At the PBE level, rhombohedral Hf2Ti3O10 (space group R-3m) (P = 5 GPa) shows a calculated band gap of 1.52 eV.